(C6H8N2)(C6I2F4) (space group P-1) | r2SCAN+rVV10 | shear modulus μ 6.3 GPa | elastic modulus (E) 16.4 GPa | transverse contraction ratio 0.31 | crystal density 2.49 g/cm3 | incompressibility K 12.3 GPa | universal anisotropy index A^U 7.0
ordered NiGe₀.₅Si₀.₅ (space group #26) | r2SCAN | shear modulus μ 80.6 GPa | elastic modulus (E) 208 GPa | transverse contraction ratio 0.29 | crystal density 7.19 g/cm3 | incompressibility K 163 GPa | universal anisotropy index A^U 1.5
BaS₂Sn (space group #6) | r2SCAN+rVV10 | shear modulus μ 23.3 GPa | elastic modulus (E) 59.2 GPa | transverse contraction ratio 0.27 | crystal density 4.77 g/cm3 | incompressibility K 41.8 GPa | universal anisotropy index A^U 1.0; vs expt.: BaS2Sn (orthorhombic): density = 4.612 g/cm³ (calculated from X-ray cell)
LaPPd₂Si (space group #107) | r2SCAN | shear modulus μ 60.5 GPa | elastic modulus (E) 157 GPa | transverse contraction ratio 0.30 | crystal density 7.61 g/cm3 | incompressibility K 129 GPa | universal anisotropy index A^U 0.12
Au₂LaMgZn₂ (space group #164) | r2SCAN | shear modulus μ 15.5 GPa | elastic modulus (E) 43.9 GPa | transverse contraction ratio 0.41 | crystal density 9.30 g/cm3 | incompressibility K 82.1 GPa | universal anisotropy index A^U 6.7
Ba₃Cl₂N₃Ta (space group #185) | r2SCAN | shear modulus μ 29.7 GPa | elastic modulus (E) 76.2 GPa | transverse contraction ratio 0.28 | crystal density 5.57 g/cm3 | incompressibility K 58.2 GPa | universal anisotropy index A^U 0.10
SrRhAl2 (space group Cmcm) | r2SCAN | shear modulus μ 36.6 GPa | elastic modulus (E) 91.1 GPa | transverse contraction ratio 0.25 | crystal density 4.60 g/cm3 | incompressibility K 56.7 GPa | universal anisotropy index A^U 0.79
Ba₃CCl₄O₃ (space group #62) | r2SCAN | shear modulus μ 15.9 GPa | elastic modulus (E) 41.4 GPa | transverse contraction ratio 0.30 | crystal density 4.07 g/cm3 | incompressibility K 33.9 GPa | universal anisotropy index A^U 0.42
Mg₂Sr₃ (space group #127) | r2SCAN | shear modulus μ 8.0 GPa | elastic modulus (E) 20.9 GPa | transverse contraction ratio 0.31 | crystal density 2.42 g/cm3 | incompressibility K 18.0 GPa | universal anisotropy index A^U 3.0
Ca₃Mg₃Sr₂ (space group #71) | r2SCAN | shear modulus μ 10.6 GPa | elastic modulus (E) 26.7 GPa | transverse contraction ratio 0.27 | crystal density 2.06 g/cm3 | incompressibility K 19.0 GPa | universal anisotropy index A^U 2.5
IrMgPtZn (space group #216) | r2SCAN | shear modulus μ 82.8 GPa | elastic modulus (E) 216 GPa | transverse contraction ratio 0.30 | crystal density 13.9 g/cm3 | incompressibility K 182 GPa | universal anisotropy index A^U 0.78
Ag₄CaSb₂ (space group #166) | r2SCAN | shear modulus μ 14.7 GPa | elastic modulus (E) 40.7 GPa | transverse contraction ratio 0.39 | crystal density 7.58 g/cm3 | incompressibility K 57.5 GPa | universal anisotropy index A^U 13
zinc orthosilicate (Zn₂SiO₄) (space group #121) | r2SCAN | shear modulus μ 36.6 GPa | elastic modulus (E) 99.2 GPa | transverse contraction ratio 0.35 | crystal density 4.31 g/cm3 | incompressibility K 113 GPa | universal anisotropy index A^U 1.3; vs expt.: Zn2SiO4 (willemite, R-3): density = 3.9 g/cm³
AgIn₃P₂Se₂ (space group #115) | r2SCAN+rVV10 | shear modulus μ 19.9 GPa | elastic modulus (E) 54.0 GPa | transverse contraction ratio 0.35 | crystal density 5.26 g/cm3 | incompressibility K 61.4 GPa | universal anisotropy index A^U 0.59
InMgS₄Sc (space group #74) | r2SCAN | shear modulus μ 30.2 GPa | elastic modulus (E) 79.9 GPa | transverse contraction ratio 0.33 | crystal density 3.39 g/cm3 | incompressibility K 76.2 GPa | universal anisotropy index A^U 0.87
Ni9SnSi2 (space group P4/mmm) | r2SCAN | shear modulus μ 103 GPa | elastic modulus (E) 268 GPa | transverse contraction ratio 0.30 | crystal density 8.75 g/cm3 | incompressibility K 218 GPa | universal anisotropy index A^U 0.36